Simulation summary

r²SCAN predicts that Ba8Y4Cu12O25 (Cmmm) has a ΔHf of -2.11 eV per atom. r²SCAN predicts that ScSiTe (P-3m1) has a ΔHf of -0.76 eV per atom. r²SCAN predicts that PdTi2AsTe2 (R-3m) has a shear modulus μ of 32 GPa and a Young's modulus (Y) of 87 GPa. r²SCAN predicts that the (113) surface of Ti2Ru4AlSi (P4/mmm) has a surface formation energy of 2.79 J/m2. r²SCAN predicts that a (10-11)-oriented BeB2O4 surface (R-3) has a surface formation energy of 1.52 J/m2. r²SCAN predicts that TlBi2In3S9 (P21/m) has a shear modulus μ of 18 GPa and a Young's modulus (Y) of 45 GPa. r²SCAN predicts that a (0001)-oriented Ba2AgP surface (R-3m) (remark: may be polar) has a surface formation energy of 0.64 J/m2. r²SCAN predicts that NaYOs3Si3 (P4/nmm) has a density of 8.99 g/cm^3, a decomposition energy ΔEd (compound minus competing phases) of 24 meV atom⁻¹, a cohesive energy Ec of 6.01 eV per atom and a density of states at the Fermi level of 0.29 per eV per atom.